DFT results

We ran r2SCAN+rVV10 on a surface Ge atom (bonded to 2 Ge, and to O of the adsorbate; 0.8 Å below the adsorbate-free surface's top heavy atom) beside reacted N2O (split into N2 (with no bond to the surface) and O (on Ge)) on bare Ge(100) p(2×2) surface with tilted dimers (coverage 0.78 per nm²) (remark: other products may be lower) and found that its minimum bond distance r_min(Ge–Ge) is 2.43 Å, its upper end of the Ge–Ge bond-length range is 2.44 Å and its r(Ge_surf–O_ads) is 1.74 Å.